Simulation summary

According to GGA-PBEsol, ZrHfN2O (I4mm, No. 107) has a volume of 17 Å³/atom. According to MACE-MPA-0 (machine-learned potential), Zn4CdSeTe4 (Imm2, No. 44) has a volume of 30 Å³/atom. According to HSE, In4NP2As (Pmm2) has a volume of 23 Å³/atom. At the r2SCAN+D3(BJ)-ATM level, InYS3 (Cm, No. 8) shows a volume of 25 Å³/atom. At the vdW-DF-C09 level, RhTi3 (Pm-3n, No. 223) shows a volume of 15 Å³/atom. According to PET-OMAD-S (machine-learned potential), AlGa3PAs3 (Pmm2, No. 25) has a volume of 22 Å³/atom. According to GGA-PBEsol, IrNbTaV (F-43m, No. 216) has a volume of 15 Å³/atom. At the HSE level, Pd4S (P-421c) shows a volume of 15 Å³/atom.